Formula & System & Method & Remark & Result \\
\hline
substitutional nitrogen impurity (N_O) in amorphous InGaZnO₄ prepared by melt quenching at 3 K/ps & parent site O, CN = 4: Zn (1.97 Å), In (2.10, 2.27, 2.45 Å) & HSE06 & a learned potential made the glass; not checked against measurements, and a related check on crystals missed; a single hole may be bound too weakly; one site in one model & effective U parameter (correlation energy) 0.15 eV \\
C-for-Si substitution in the near-interface region of the SiO₂/4H-SiC(1-100) stack & at a depth of 2.0 Å in the 4H-SiC from interface 1, site bound to 4 C & HSE06 & one site in one model; this method missed its lab check & effective correlation energy U (negative for negative-U behavior), charge state 0 2.64 eV; effective correlation energy U (negative for negative-U behavior), charge state -1 0.43 eV \\
O vacancy near the interface of SiO2 on Si(001) under 1.5% biaxial tension & 2.7 Å from interface 1 in a-SiO₂, coordinated by 2 Si & HSE06 & one site in one model; not converged with the cell's size; this method missed its lab check & effective correlation energy U (negative for negative-U behavior), charge state +1 -2.99 eV \\